When molybdenum sulfide selenide (MoSeS) (P-6m2, #187) is calculated with r2SCAN+SOC (remark: The undoped crystal's own electrons and holes change the coefficient by 10 μV/K or more up to 10¹⁸ per cm³ at 600 K and up to 10¹⁹ at 900 K, and the second set's often at heavier doping and lower temperature too. Those values hang on the gap, and on giving electrons and holes the same relaxation time. r2SCAN usually makes a gap too narrow. HSE06 gives these bands a gap of 0.97 eV), the undoped Seebeck coefficient α at 300 K (scattering rate ∝ DOS) is 282 uV/K and the undoped Seebeck coefficient α at 600 K (scattering rate ∝ DOS) is -33 uV/K.
When AlSiSe (R-3m, #166) is calculated with HSE06+SOC, the S_undoped(900 K) is 29 uV/K.
When BaTaNbS6 (P3, #143) is calculated with r2SCAN+rVV10, the u_rms,∥c(Ba, 298 K) is 0.163 Å, the root-mean-square displacement of barium perpendicular to the c axis at 298 K is 0.136 Å, the u_rms,∥c(Ta, 298 K) is 0.163 Å, the root-mean-square displacement of tantalum perpendicular to the c axis at 298 K is 0.098 Å, the u_rms,∥c(Nb, 298 K) is 0.136 Å and the root-mean-square displacement of niobium perpendicular to the c axis at 298 K is 0.100 Å.
We ran r2SCAN on Sr4Zr3TiO12 (P-1, #2) (T = 300 K) and found that its κ_lat is 2.1 W/mK, its κL (isotopically pure) is 2.1 W/mK, its lattice thermal conductivity of a polycrystal with 100 nm grains is 2.0 W/mK, its lattice thermal diffusivity (D_lat) is 0.82 mm²/s and its heat-capacity-weighted anharmonic phonon linewidth as a percentage of frequency is 5.7.
We ran r2SCAN+SOC on K2MnSe2 (Ibam, #72) and found that its μ_orb of Mn (spins ∥ b) is 0.017 μ_B and its μ_orb of Mn (spins ∥ a) is 0.017 μ_B.
We ran r2SCAN+rVV10 on Sr2IrBiN (P4/mmm, #123) and found that its luminous transmittance of a 10 nm thick film is 46 %.
When SrIr2Al9 (P6/mmm, #191) is calculated with r2SCAN, the electric field gradient Vzz at Ir is -7.84 ×10²¹ V/m² and the Ir quadrupolar asymmetry parameter ηQ is 0.00.
When Se_P in black phosphorus (Cmce, #64) is calculated with HSE06, the zero-phonon line energy E_ZPL for capture of an electron by the defect with charge +1 is 0.38 eV.
We ran r2SCAN on Zr2FeAg (P4/mmm) and found that its mean spins by Hirshfeld partitioning (Fe) is 1.75 μB.
We ran r2SCAN+rVV10 and r2SCAN on MgZnTe2 (P-4m2) and found that its m_pol (holes) is 0.79 m0.
We ran r2SCAN on Y2ScC2 (C2/m, #12) and found that its net magnetic moment μ is 0.00 μ_B/atom.
When Ag2NiCoF7 (Imma, #74) is calculated with r2SCAN+U, the magnitude of CQ(Co) is 179 MHz and the highest nuclear quadrupole resonance frequency of cobalt is 35.5 MHz.
We ran r2SCAN+SOC on ScInIrO6 (P-31c, #163) and found that its magnetic anisotropy energy density is 6.80 MJ/m³ and its magnetocrystalline anisotropy energy is 4.5 meV per magnetic atom.
We ran r2SCAN with HSE06 band edges on Sn_Ga in indium gallium zinc oxide (ZnInGaO4) (R3m, #160) (at the chemical potential limit most favorable to the defect) (remark: further charges may be stable) and found that its formation energy (EF = Eg/2) is -0.69 eV.
When Fe2Ni2Pd2Pt (C2/m, #12) is calculated with r2SCAN+SOC, the μ_orb of Pd (spins ∥ [1 0 −0.80]) is 0.025 μ_B and the μ_orb of Pt (spins ∥ [1 0 −0.80]) is 0.100 μ_B.
When SrIrF6 (P-1) is calculated with r2SCAN, the magnitude of CQ(Ir) is 811 MHz and the highest nuclear quadrupole resonance frequency of iridium is 406 MHz.
When SrCoZn3 (Pm-3m, #221) is calculated with r2SCAN (remark: The state that began with all its spins parallel has lost its moments, and lies 37 meV per spin above this order in r2SCAN, which is far less than parallel spins do in the model. So its spins don't follow the model, and none of these values can be relied on), the TN is 136 K, the mean-field critical temperature is 345 K and the magnon energy bandwidth is 183 meV.
We ran r2SCAN+SOC on MnNi2Cu (P4/mmm, #123) and found that its m_orb(Mn) for M ∥ c is 0.011 μ_B and its μ_orb of Mn (spins ∥ a) is 0.014 μ_B.
When Al on Ti's site in PbTi3O7 (P21/m) (site 2e at 0.69 0.25 0.57, in the growth that favours it most) is calculated with r2SCAN with HSE06 band edges (remark: further charges may be stable), the formation energy (EF = Eg/2) is 0.12 eV.
When Ba2ScGeO6 (Fm-3m, #225) is calculated with r2SCAN, the magnon stiffness is 702 meV Å² and the exchange stiffness is 2.1 pJ/m.
When Mg_Cu in KCu2NbSe4 (Ama2, #40) (4a site at (0, 0, 0.26)) is calculated with HSE06, the E(0/−) - E_VBM is 1.88 eV and the E_CBM - E(0/−) is 0.33 eV.
We ran r2SCAN+SOC on Hf2MnFe (P4/mmm, #123) and found that its m_orb(Hf) for M ∥ c is -0.061 μ_B and its μ_orb of Hf (spins ∥ a) is -0.064 μ_B.
We ran HSE06+SOC on holes in NiGeS3 (C2/m) and found that its S (900 K, doping 1e+18 cm⁻³) is 731 uV/K, its S (900 K, doping 1e+19 cm⁻³) is 532 uV/K and its S (900 K, doping 1e+20 cm⁻³) is 336 uV/K.
When NbRhPt4 (Cmmm, #65) is calculated with r2SCAN, the real relative permittivity (n² − k²) at 633 nm is -0.96.